We ran DFT-LDA on N<sub>2</sub>SeTi<sub>2</sub> [P6<sub>3</sub>/mmc, hexagonal] and found that its formation energy is -1.85 eV/atom. When Ni2GaS4 [Fd-3m] is calculated with OFR2, the mean density of states in a window of roughly ±0.4 eV centred on E<sub>F</sub> is 0.703 states/eV per atom. When AuLuO<sub>2</sub> [R-3m, rhombohedral] is calculated with vdW-DF-C09, the cell volume per atom is 15.5 Å3/atom. We ran HSE06 hybrid DFT on HfZr2SiO8 [Pmmn] and found that its calculated bandgap energy is 4.19 eV. We ran PET-OMat-S (machine-learned potential) on Co<sub>5</sub>Ni<sub>3</sub>Ru<sub>2</sub> [P3m1, trigonal] and found that its cell volume per atom is 11.6 Å3/atom. We ran r2SCAN meta-GGA on potassium dititanate (K<sub>2</sub>Ti<sub>2</sub>O<sub>5</sub>) [C2/m, monoclinic] and found that its unit-cell edge length a is 11.38 Å, its b lattice parameter is 3.787 Å, its length of lattice vector c is 6.628 Å, its theoretical density is 2.997 g/cc, its average nearest-neighbour interatomic distance is 2.013 Å and its angle β between the conventional lattice vectors a and c is 99.75 deg. We ran GLLB-SC on BiIrSe [P2<sub>1</sub>3, cubic] and found that its directionally averaged hole effective mass (harmonic mean) is 0.304 m₀. When F<sub>7</sub>SrTa [P2<sub>1</sub>/m, monoclinic] is calculated with DFT (PBEsol) (remark: doubtful), the effective mass of electrons is 5.66 m₀.